loss of iodine from SiI2N(C(CH3)(NCH3))(CH3)* to yield SiIN(C(CH3)(NCH3))(CH3)* and I* on the Si-terminated (011) facet of IrSi (Miller indices for a unit cell with b < a < c) by r2SCAN+rVV10//rev-vdW-DF2 (remark: the same calculation in rev-vdW-DF2 missed its lab check; no saddle, as the path falls straight to the products) → top of the proposed energy profile, referenced to the adsorbed reactant 0.07 eV
on Ir(211), the step Ir(cyclo-CCHCHCHCH)(CO)2(a) → Ir(CO)2(a) + cyclo-CCHCHCHCH(a) by RPBE//rev-vdW-DF2 (remark: no saddle, and the path may rise further) → top of the proposed energy profile, referenced to the adsorbed reactant 0.39 eV
the reaction SiH3OC(CH3)(CHC(CH3)(O))* → acac* + SiH3* on Rh(111), acac: acetylacetonate by r2SCAN+rVV10//rev-vdW-DF2 (remark: the same calculation in rev-vdW-DF2 missed its lab check; a lower, chelated state may have been missed; the barrier may be far too high, as the path may not begin at the reactant's lowest pose; it probably has a faster way to split; no saddle was found on the path; the slab's lower magnetic state isn't used; a reactant or product has no intact minimum; further bonds break past the saddle) → top of the proposed energy profile, referenced to the adsorbed reactant 1.18 eV
Mo(OH)Cl4(a) → MoCl4(a) + OH(a) at the Si-terminated MoSi2(112) surface, tetragonal polymorph by optB88-vdW//rev-vdW-DF2 (remark: the same calculation in rev-vdW-DF2 missed its lab check; no saddle was found on the path; further bonds break past the saddle) → top of the proposed energy profile, referenced to the adsorbed reactant 0.00 eV
Ru(CH3)Cl(CO)3(a) → RuCl(CO)3(a) + CH3(a) on the ruthenium (0001) surface by rev-vdW-DF2 (remark: this method missed its lab check; no saddle, as the path falls straight to the products) → top of the proposed energy profile, referenced to the adsorbed reactant 0.26 eV
the reaction Co(cyclo[CCHCHCHCH])(CO)2* → Co(CO)2* + cyclo[CCHCHCHCH]* on Al/Co-terminated CoAl(110) by optB88-vdW//rev-vdW-DF2 (remark: the same calculation in rev-vdW-DF2 missed its lab check; no saddle, and the path may rise further) → top of the proposed energy profile, referenced to the adsorbed reactant 1.32 eV
formation of Mo(CO)5* and CO* from Mo(CO)6* on molybdenum (110) precovered with NH at an areal density of 4.6 × 10¹⁴ cm⁻², A = 1.75 nm² by r2SCAN+rVV10//rev-vdW-DF2 (remark: the same calculation in rev-vdW-DF2 missed its lab check on clean surfaces' barriers; no saddle, as the path falls straight to the products) → top of the proposed energy profile, referenced to the adsorbed reactant 0.14 eV, maximum energy along the proposed reaction path, relative to the gas-phase reactant -4.84 eV
the reaction Ti(CH3)Cp2* → TiCp2* + CH3* on Si-terminated C54-TiSi2(111) by RPBE//rev-vdW-DF2 (remark: no saddle, as the path falls straight to the products) → top of the proposed energy profile, referenced to the adsorbed reactant 0.36 eV
reaction Al(C2H5)2(Cp)* → Al(C2H5)(Cp)* + C2H5* on Al-terminated γ-TiAl(110) by optB88-vdW//rev-vdW-DF2 (remark: the same calculation in rev-vdW-DF2 missed its lab check; no saddle was found on the path) → top of the proposed energy profile, referenced to the adsorbed reactant 0.01 eV, maximum energy along the proposed reaction path, relative to the gas-phase reactant -1.18 eV
the reaction SiO* → O* + Si* on Al-terminated Al3Ti(110) by optB88-vdW//rev-vdW-DF2 (remark: the same calculation in rev-vdW-DF2 missed its lab check; no saddle, as the path falls straight to the products; the top lies below the separated reactants or products) → top of the proposed energy profile, referenced to the adsorbed reactant -0.06 eV, maximum energy along the proposed reaction path, relative to the gas-phase reactant -2.61 eV
the reaction Ta(NH)F* → Ta(HF)N* on N-terminated ε-TaN(10-11) by r2SCAN+rVV10//rev-vdW-DF2 (remark: the same calculation in rev-vdW-DF2 missed its lab check; no saddle, and the path may rise further; the top lies below the separated reactants or products) → top of the proposed energy profile, referenced to the adsorbed reactant 2.86 eV
dissociation of adsorbed Al(C2H5)2Cl into adsorbed Al(C2H5)Cl and C2H5 on the Al-terminated Al3Ta(110) surface by optB88-vdW//rev-vdW-DF2 (remark: the same calculation in rev-vdW-DF2 missed its lab check; no saddle was found on the path; the top lies below the separated reactants or products) → top of the proposed energy profile, referenced to the adsorbed reactant 0.03 eV, maximum energy along the proposed reaction path, relative to the gas-phase reactant -1.66 eV
dissociation of adsorbed Ru(CO)4 into adsorbed Ru(CO)3 and adsorbed CO on the Ru/Si-terminated (110) surface of CsCl-type RuSi by optB88-vdW//rev-vdW-DF2 (remark: the same calculation in rev-vdW-DF2 missed its lab check; an earlier saddle may be higher; it probably has a faster way to split; no saddle was found on the path) → top of the proposed energy profile, referenced to the adsorbed reactant 0.30 eV, maximum energy along the proposed reaction path, relative to the gas-phase reactant -2.94 eV
surface step SiH(ads) → H(ads) + Si(ads) on NiSi2(111) with Si termination by rev-vdW-DF2 (remark: this method missed its lab check; no saddle, and the path may rise further) → top of the proposed energy profile, referenced to the adsorbed reactant 0.14 eV
the reaction AlH(N(CH3)3)* → AlH* + N(CH3)3* on Al-terminated RuAl(100) by r2SCAN+rVV10//rev-vdW-DF2 (remark: the same calculation in rev-vdW-DF2 missed its lab check; no saddle was found on the path) → top of the proposed energy profile, referenced to the adsorbed reactant 0.38 eV
elementary step SiHI* + * → SiH* + I* on tetragonal WSi2(112) with Si termination by optB88-vdW//rev-vdW-DF2 (remark: the same calculation in rev-vdW-DF2 missed its lab check; no saddle was found on the path) → top of the proposed energy profile, referenced to the adsorbed reactant 0.11 eV
surface reaction Al(CH3CH(CH2)CH3)2Cl(ads) → Al(CH3CH(CH2)CH3)2(ads) + Cl(ads) on Al3Sc(111) with mixed Al/Sc termination by RPBE//rev-vdW-DF2 (remark: no saddle, as the path falls straight to the products) → top of the proposed energy profile, referenced to the adsorbed reactant 0.23 eV, maximum energy along the proposed reaction path, relative to the gas-phase reactant -0.06 eV
the reaction Al(Cp)* → Al* + (Cp)* on Al-terminated θ-CuAl2(001) by optB88-vdW//rev-vdW-DF2 (remark: the same calculation in rev-vdW-DF2 missed its lab check; no saddle was found on the path) → top of the proposed energy profile, referenced to the adsorbed reactant 0.60 eV, maximum energy along the proposed reaction path, relative to the gas-phase reactant -0.69 eV